First-principles data

According to PBEsol, Al3Ga2InP6 in #5 has an electron effective mass m* of 0.40 mₑ.
At the r2SCAN level, a neutral Nb vacancy in Ti3Ta4NbC4 in P3m1 (48-atom cell) shows a mean outward displacement of first-shell atoms from the defect site of 0.062 Å and a maximum host-atom displacement of 0.097 Å.